Computed values

formula & method & remark & adsorption energy E$_{ads}$ (negative = bound) [eV] & ΔE$_{f}$ (reference: Zn(s)) [eV] \\
\hline
single-atom Zn adsorbate on the Co(0001) facet & r²SCAN+rVV10//rev-vdW-DF2 & the same calculation in rev-vdW-DF2 missed its lab check & -1.75 & -0.08 \\